Computed values

With B3LYP-D4/C-PCM with 12 explicit outer waters, we obtain for aqueous [Cu(C2H3N)(H2O)4]²⁺ (square pyramidal, doublet, ligand bound by 1 N; ligand, in any protonation state: acetonitrile) an avg. d(Cu–N_ligand) of 1.993 Å, a mean Cu–O(H2O) bond length of 2.095 Å, a H-bond count with outer waters (solute as donor) of 8 and a number of H-bonds accepted from outer-shell waters of 3.